First-principles data

With rigid-ion Morse (force field), we obtain for the (110) facet of ZnMg<sub>3</sub>O<sub>4</sub> (space group P4/mmm) (8.5 Å film) a surface energy per unit area of 1.08 J m-2. Calculations on the (100) facet of t-ZrO<sub>2</sub> (5.4 Å film) with hybrid DFT (HSE06) yield a valence band maximum below the vacuum level of 5.90 eV. With DFT (PBEsol), we obtain for Ca<sub>2</sub>AsCl (space group P3m1) a cell parameter a of 4.312 Å, a c-axis length of 7.230 Å, a density of 2.717 g cm⁻³, a ⟨d<sub>NN</sub>⟩ of 2.810 Å and an average distance from Cl to its 4 nearest neighbors of 2.903 Å. With DFT (PBE), we obtain for a substitutional Al impurity at the Zn site (next to 3 S and 1 Te) in Zn<sub>2</sub>STe (space group R3m) (1 in 14) (remark: doubtful: it includes the strain energy of another functional's geometry) a substitution energy of 0.66 eV. With DFT (PBEsol), we obtain for the (110) facet of delta-TiN (7.4 Å film) a surface energy per unit area of 3.06 J m-2. Calculations on a neutral Ge vacancy (site 10 of 10) in Ge<sub>5</sub>Si<sub>3</sub> (space group P1) (32-atom cell, Si-rich) with DFT (r2SCAN) (remark: doubtful: it includes the strain energy of another functional's geometry) yield an energy of formation of 2.86 eV. With DFT (PBE), we obtain for the (100) facet of TaSiAs (space group P4/nmm) (5.2 Å film) a density of states within about 0.2 eV of the Fermi energy of 0.779 states/eV per atom. Calculations on a sheet of Ga<sub>4</sub>In<sub>4</sub>SeS<sub>3</sub>Te<sub>4</sub> with DFT (PBE) (remark: doubtful: the cell and its end members may not have kept one structure) yield a mixing energy relative to isostructural InGaSeTe and InGaSTe sheets of -0.482 meV/atom. Calculations on the (010) facet of PdTiSi<sub>2</sub> (space group P2<sub>1</sub>/m) (5.3 Å film) with DFT (PBEsol) yield a surface energy per unit area of 1.59 J m-2. Calculations on a sheet of W3SeS5 with DFT (PBEsol) (remark: doubtful) yield a CBM depth below vacuum of 3.56 eV. Calculations on a sheet of As<sub>2</sub>Se<sub>3</sub> (space group C2/m) (2 layers) with DFT-LDA yield a valence band maximum below the vacuum level of 5.13 eV. Calculations on Sn<sub>4</sub>As<sub>3</sub> (space group R-3m) with DFT (r2SCAN) (remark: doubtful: the average over energy may be far from the value at the Fermi level itself, and can even change the other way) yield a density of states within about 0.4 eV of the Fermi energy of 0.312 states/eV per atom. Calculations on the (110) facet of Fe (space group Im-3m) (13.6 Å film) with WC yield a net magnetization of 2.08 μB per atom. Calculations on SrSiN<sub>2</sub> (space group P2<sub>1</sub>/c) with PET-OMat-S+D3(BJ) (machine-learned potential) yield a ΔE<sub>f</sub> of -1.38 eV/atom. With r2SCAN+rVV10, we obtain for the (11-20) facet of AlIn<sub>2</sub>Sb<sub>2</sub>As (space group P3m1) (4.4 Å film) a valence band maximum below the vacuum level of 5.24 eV. With DFT (PBEsol), we obtain for the (001) surface of tetragonal scheelite BiVO4 (space group I41/a) (11.6 Å film) a ⟨d<sub>NN</sub>⟩ of 1.818 Å, a slab thickness d between the centres of the outermost atoms of 10.41 Å and a closest atom–atom distance of 1.658 Å.